DFT results

Task: estimate the r2SCAN+rVV10 result for Cl6NaSrY in P-31c, trigonal.
Answer: Y 4d orbital occupancy per atom 1.6, Cl 3p orbital occupancy per atom 5.6 and VBM-referenced center of mass of the occupied Cl 3p partial DOS -1.21 eV

Task: estimate the r2SCAN meta-GGA result for Ag8Au2Pt in Immm, orthorhombic.
Answer: N(EF) 0.28 per eV per atom

Task: estimate the r2SCAN meta-GGA result for BaGaInPt2 in P4/nmm, tetragonal.
Answer: reflectivity (450 nm) 41 %, reflectivity (550 nm) 60 %, reflectivity (633 nm) 64 % and reflectivity (650 nm) 64 %

Q: What does r2SCAN meta-GGA give for P5Sc6 in C2/m, monoclinic?
A: The real dielectric function ε1(633 nm) is 12 and the imaginary dielectric function ε2(633 nm) is 13.